Computed values

At the r²SCAN+rVV10 level, the band of the O-H stretch of hydrogen-bonded OH bonded to Si (one mode per cell) at the reacting site before the step O-H* + O-HfI3* → (O)2HfI2* + HI (earlier: HfI4 binds at O-H and loses I as HI) on a-SiO2 (4.1 OH/nm²) (1.5 nm² cell) (remark: such values missed their lab check in r2SCAN+rVV10; one small patch, and a learned potential made the glass; rough for a hydrogen-bonded group) shows an anharmonic wavenumber ν̃_anh (Morse approximation) of 3304 cm^-1. According to r²SCAN+rVV10, the band of the O-H stretch of weakly hydrogen-bonded OH bonded to three La (the lower in wavenumber of 2 such; one mode per cell) on La2O3(0001) (hexagonal, hydroxylated, 10.0 OH/nm²) (1.2 nm² cell) (remark: such values missed their lab check in r2SCAN+rVV10; one of several forms of this termination; rough for a hydrogen-bonded group) has an anharmonic wavenumber ν̃_anh (Morse approximation) of 3527 cm^-1. According to r²SCAN+rVV10, the band of the N-H stretch of weakly hydrogen-bonded NH bonded to two Si (one mode per cell) at the reacting site after the step Ru(chd)(CO)3 → Ru(chd)(CO)2* + CO (chd = 1,3-cyclohexadiene) on β-Si3N4(0001) functionalized with NH2 at 6.0/nm² and NH at 6.0/nm² (1.5 nm² cell) (remark: such values missed their lab check in r2SCAN+rVV10; the product may have lower forms; rough for a hydrogen-bonded group) has an anharmonic wavenumber ν̃_anh (Morse approximation) of 3293 cm^-1. At the r²SCAN+rVV10 level, the band of the O-H stretch of hydrogen-bonded OH bonded to two Hf (the higher in wavenumber of 2 such; one mode per cell) at the reacting site after the step O-H* + MoOCl4 → O-MoOCl3* + HCl on (-111) facet of monoclinic HfO2 hydroxylated to 2.3 terminal and 2.3 bridging OH sites per nm² (1.3 nm² cell) (remark: such values missed their lab check in r2SCAN+rVV10; other bonds also changed, which the equation doesn't show; the product may have lower forms; rough for a hydrogen-bonded group) shows an anharmonic wavenumber ν̃_anh (Morse approximation) of 3211 cm^-1. At the r²SCAN+rVV10 level, the band of the O-H stretch of hydrogen-bonded OH bonded to two Zn (one mode per cell) at the reacting site before the step O-H* + O-AlMe2* → (O)2AlMe* + CH4 (earlier: AlMe3 monomer binds at O-H and loses Me as CH4) on amorphous InGaZnO4 with 6.9 OH per nm² (1.2 nm² cell) (remark: such values missed their lab check in r2SCAN+rVV10; one small patch, and a learned potential made the glass; noisy force constants; rough for a hydrogen-bonded group) shows an anharmonic wavenumber ν̃_anh (Morse approximation) of 3372 cm^-1.